wurtzite GaN (P63mc), Si on Ga's site next to interstitial N, charge +1, Cs symmetry, local vibrational mode: the 9th highest of 11, in a phonon gap / DFT-r2SCAN / angle of the motion from the c axis (for the defect's Si) 67 degrees